Computed values

compound; space group; method; theoretical excess of the least direct gap over the band gap by DD-RSH-CAM [eV]
Rb2HfO2F2; #139; DD-RSH-CAM with spin-orbit coupling; 0.55
YInAl2O6; Pmn21; DD-RSH-CAM with spin-orbit coupling; 0.00
MgZnS2 (magnesium zinc sulfide); #122; DD-RSH-CAM with spin-orbit coupling; 0.00
Pb2ZrTiO8; P2/c; DD-RSH-CAM with spin-orbit coupling; 0.15
LiAlGeTe4; #82; DD-RSH-CAM with spin-orbit coupling; 0.92
B6O3N4; #157; DD-RSH-CAM; 0.00
KSn2I4Br; #14; DD-RSH-CAM with spin-orbit coupling; 0.14
SrAgSeF; #129; DD-RSH-CAM with spin-orbit coupling; 0.00